First-principles data

With MACE-MPA-0 (machine-learned potential), we obtain for Sc2RuBiO6 (space group R3) (remark: without LO-TO splitting) a highest zone-center phonon frequency of 547 cm-1. With PBEsol, we obtain for monoclinic Fe₅Co₃ (space group C2/m, no. 12) (under biaxial strain of +2.4% in the (001) plane) a theoretical band gap of 0.00 eV. Calculations on tetragonal AgIn (space group P4/mmm, no. 123) (under biaxial strain of -0.5% in the (100) plane) with PBE yield a density of states within about 0.2 eV of the Fermi level of 0.331 states/eV per atom, a mean Fermi velocity of 11.96 10⁵ m/s, an energy relative to the unstrained cell of 0.080 meV/atom and a mean in-plane stress, positive in tension of -0.112 GPa. With PBE, we obtain for a freestanding sheet of GeSSe (biaxial in-plane strain ε = +0.8%) an energy relative to the unstrained cell of 1.463 meV/atom and a mean in-plane stress, positive in tension of 0.789 N/m. Calculations on a freestanding sheet of cadmium iodide with HSEsol yield a theoretical band gap of 3.44 eV. With r2SCAN+rVV10, we obtain for monoclinic potassium hexabromostannate (space group P2₁/c, no. 14) (under biaxial strain of -1.5% in the (001) plane, other dimensions fixed) (remark: doubtful) a hole mass (harmonic mean over directions) of 3.159 m_e. Calculations on tetragonal Si₂CGe (space group P-4m2, no. 115) with PET-OMAD-S (machine-learned potential) (remark: without LO-TO splitting) yield a highest zone-center phonon frequency of 639 cm-1. Calculations on Sc5InN6 (space group P2/m) with PBE yield a hole mass (harmonic mean over directions) of 0.434 m_e. With PBEsol, we obtain for rhombohedral chromium(III) selenide (space group R-3, no. 148) (+1.5% [0001] uniaxial strain) a net magnetic moment of 0.00 μB/atom. When SnSe (Pnma) is measured, the formation enthalpy is -88.7 kJ/mol (298.15 K). Calculations on orthorhombic tin selenide (space group Pnma, no. 62) with PBE (remark: doubtful: it includes the strain energy of another functional's geometry) yield a formation energy of -0.43 eV/atom. Calculations on hexagonal Ti₃Al₃C₅ (space group P6₃/mmc, no. 194) (under biaxial strain of +2% in the (0001) plane) with r2SCAN yield a volume of 11.0 Å³/atom. Calculations on In2GaAlS6 (space group P-6m2) with PBE yield a bulk modulus of 74 GPa.